Calculated properties

Within HSE06 hybrid DFT, a neutral Pd vacancy in yttrium palladium arsenide YPdAs (P31m) (supercell of 27 atoms) is found to have a computed gap between filled and empty levels of 0.049 eV. the indium gallium aluminum arsenide InGa5Al2As8 (R3m) was studied in DFT-LDA, where its computed gap between filled and empty levels equals 0.090 eV. Within HSE06 hybrid DFT, a neutral Y vacancy in SrYAgSTe2 (Cmcm) (supercell of 36 atoms) is found to have a computed gap between filled and empty levels of 0.000 eV. Y replacing Ru in B20 RuSi (1 of 16 replaced) was studied in LMBJ, where its computed gap between filled and empty levels equals 0.000 eV. In7Al28As12S2Sb21 (P1) (intermediate pair configuration) was studied in BEEF-vdW, where its computed gap between filled and empty levels equals 0.000 eV. Within HSE06 hybrid DFT, W replacing Cu in stannite Cu2CdSnSe4 (I-42m) (1 of 8 replaced) is found to have a computed gap between filled and empty levels of 0.000 eV. Within PBEsol+SOC, NaCl-type CdS is found to have a computed gap between filled and empty levels of 0.112 eV. Within DSH, a neutral Ga vacancy (site 3 of 3) in Ga4N3P (Pmn2_1) (supercell of 32 atoms) is found to have a computed gap between filled and empty levels of 1.470 eV, a net spin moment of the cell of 3 μB and a largest spin moment on one atom of 0.678 μB. C replacing O (6-fold site) in barium strontium tantalum oxide Ba3SrTa2O9 (P-3m1) (3.7% C-doped) was studied in DFT (PBEsol), where its computed gap between filled and empty levels equals 0.668 eV. C replacing O (site 1 of 2) in trirutile MgTa2O6 (1 of 24 replaced) was studied in r2SCAN-L, where its computed gap between filled and empty levels equals 0.652 eV. Within HSE06 hybrid DFT, Ga2SbBi (P-4m2) is found to have a computed gap between filled and empty levels of 0.000 eV. Si replacing Sb in Al5NAs3Sb (P1) (1 of 4 replaced) was studied in r2SCAN meta-GGA, where its computed gap between filled and empty levels equals 0.000 eV. A neutral B vacancy in HZn2BO4 (P21) (32-atom cell) was studied in DD-r2SCANH, where its computed gap between filled and empty levels equals 5.607 eV, its net spin moment of the cell equals 1 μB and its largest spin moment on one atom equals 0.775 μB. the barium strontium rhenium oxide Ba2SrReO6 (R-3) was studied in PBE0-1/3, where its computed gap between filled and empty levels equals 2.888 eV and its largest spin moment on one atom equals 0.551 μB. N replacing Ge (site 2 of 2) in SnGe2Si9 (R3) (1 of 8 replaced) was studied in DFT (PBEsol), where its computed gap between filled and empty levels equals 0.000 eV. Within OFR2, Ga replacing Si in Ge5Si (P31m) (1 of 6 replaced) is found to have a computed gap between filled and empty levels of 0.000 eV. Within optB88-vdW, the lead ruthenium oxide PbRu2O6 (P-31m) is found to have a computed gap between filled and empty levels of 0.000 eV. Within DD-RSH-CAM, P replacing O (site 2 of 2) in strontium calcium oxide Sr5CaO6 (C2/m) (1 of 24 replaced) is found to have a computed gap between filled and empty levels of 2.719 eV, a net spin moment of the cell of 1 μB and a largest spin moment on one atom of 0.599 μB. The neutral Zr self-interstitial in Zr2TiGeO8 (I-4) (supercell of 24 atoms) was studied in r2SCAN meta-GGA, where its computed gap between filled and empty levels equals 0.596 eV. Mg12CSe11 (Cc) (intermediate pair configuration) was studied in r2SCAN0, where its computed gap between filled and empty levels equals 3.061 eV, its net spin moment of the cell equals 4 μB and its largest spin moment on one atom equals 1.252 μB. Fe substituting for Mo (site 3 of 3) in WMo3S6Te2 (P3m1) (8.33% Fe) was studied in HSE06 hybrid DFT, where its computed gap between filled and empty levels equals 0.000 eV, its net spin moment of the cell equals 2 μB and its largest spin moment on one atom equals 3.133 μB. Within HISS, Nb replacing La in rhombohedral LaAlO3 (1 of 8 replaced) is found to have a computed gap between filled and empty levels of 3.202 eV, a net spin moment of the cell of 2 μB and a largest spin moment on one atom of 1.291 μB. Within DFT-LDA, stannite-type MgCu2SnS4 is found to have a computed gap between filled and empty levels of 0.212 eV. Sb replacing Te in Pb2SeTe (Pmmn) (1 of 8 replaced) was studied in DFT-LDA, where its computed gap between filled and empty levels equals 0.000 eV.